crystal; symmetry; system; functional; remark; formation energy [eV]
magnesium cadmium mercury sulfide (MgCd4HgS6); Cm; neutral V_S (site 6 of 6), 36-atom cell, chemical potentials of the pure elements; HSE06 hybrid DFT; -; 3.0
AuNiBi; F-43m; neutral Bi vacancy, 24-atom cell, from the pure elements; r2SCAN meta-GGA; -; 2.4
Y-Au-Ga-Al compound YAu2GaAl; P4/nmm; neutral V_Al, 30-atom cell, chemical potentials of the pure elements; DFT (PBEsol); -; 2.2
barium gallium silicide (Ba3Ga2Si2); Immm; neutral V_Ga, 35-atom cell, chemical potentials of the pure elements; DFT (PBEsol); -; 1.9
yttrium gallium antimonide (Y6GaSb2); P31m; neutral V_Sb, 27-atom cell, chemical potentials of the pure elements; TM; doubtful: it includes the strain energy of another functional's geometry; 4.0
magnesium monoxide (MgO); Ibam; neutral V_O (site 1 of 3), Mg-rich case, periodic cell with 48 atoms; DFT (PBEsol); -; 0.9
Sc3GaN; Pm-3m; neutral N vacancy, 35-atom cell, from the pure elements; DFT (PBEsol); -; 5.1
Ba2MgAg3Zn4; P-4m2; neutral Zn interstitial, 30-atom cell, from the pure elements; DFT (PBEsol); doubtful; 0.5
Mo2Si; I4/mcm; neutral Mo vacancy, 24-atom cell, Si-rich; HSE06 hybrid DFT; doubtful: it includes the strain energy of another functional's geometry; 1.7
vanadium cadmium bromide (V2CdBr6); -; neutral Vac_Br (next to 1 Cd and 2 V) in a sheet, 27-atom cell, chemical potentials of the pure elements; r2SCAN meta-GGA; not the ground state; 3.9
zirconium telluride (Zr7Te); Fm-3m; neutral H_i, Zr-rich case, periodic cell with 32 atoms; BEEF-vdW; doubtful: it includes the strain energy of another functional's geometry; -0.3
ordered Sn0.5Ge0.5Se; P3m1; neutral V_Se (site 3 of 6), 36-atom cell, chemical potentials of the pure elements; DFT (PBEsol); -; 2.6
Sc2Te; I4/mmm; neutral Sc-on-Te antisite, 30-atom cell, Sc-rich; PET-OMat-S (machine-learned potential); -; 1.4
Nb2WSe2Te4; P3m1; neutral Nb vacancy (site 2 of 2), 36-atom cell, from the pure elements; r2SCAN meta-GGA; doubtful: it includes the strain energy of another functional's geometry; 2.3
Al2InB3N6; Cm; neutral B_i, 36-atom cell, chemical potentials of the pure elements; DFT (PBEsol); -; 1.7
BeB2C2; Pmmn; neutral Li interstitial, 40-atom cell, from the pure elements; HSE06 hybrid DFT; doubtful: it includes the strain energy of another functional's geometry; 0.3